DFT results

compound & symmetry & functional & remark & magnetic moment per atom [μB/atom] \\
\hline
AlInS₄Si & I222, no. 23 & PBEsol & - & 0.0 \\
Cu7Sn6Bi3 & R-3m & r2SCAN & - & 0.0 \\
Al₄AuCu₅Ga₂O₁₂ & P2/m, no. 10 & r2SCAN & - & 0.0 \\
Ca₂HfO₅Zn & Pnma, no. 62 & r2SCAN & - & 0.0 \\
CaLaNi₄Si₄ & Cmmm, no. 65 & r2SCAN & - & 0.0 \\
Cu21W11Se2S42 & C2 & r2SCAN & - & 0.0 \\
CsRh4ZnGaAs2 & P4/mmm & r2SCAN & - & 0.0 \\
B₃RuTi & R3̄m, no. 166 & r2SCAN & the magnetic order is undecided & 0.0 \\